Computed values

Mg3Te2Cl2 in I213, No. 199 / PBEsol+D3 / Hill-averaged Poisson ratio: 0.374 / aggregate compressional wave velocity V_P: 3.717 km s⁻¹ / isotropic aggregate V_S: 1.666 km s⁻¹ / Debye temperature from elastic constants: 193.9 K